Measurements on unstrained YSi2 (phase not stated) find a band gap of 0 eV (metallic, no gap). According to MN12-SX, AlB2-type yttrium disilicide (uniaxial strain ε = +1.6% along [0001]) has a calculated bandgap energy of 0.00 eV.
At the LDA level, Sr2MgBN3 (P4/mmm, no. 123) shows an orientationally averaged effective hole mass (harmonic average) of 0.903 m_e.